Hf6Ga2N (P-3m1, trigonal) was studied in r²SCAN+D3(BJ), where its ΔEf equals -0.65 eV/atom.
V2CuGa (P2_1/m, monoclinic) was studied in DFT-LDA (remark: doubtful: it includes the strain energy of another functional's geometry), where its ΔEf equals -0.10 eV/atom.
Within DFT (PBEsol), SrMg2InSn (I4mm, tetragonal) is found to have a ΔEf of -0.42 eV/atom.
Within WC, Ag3Bi3ZrS8 (R-3m, rhombohedral) (remark: doubtful: it includes the strain energy of another functional's geometry) is found to have a ΔEf of -0.51 eV/atom.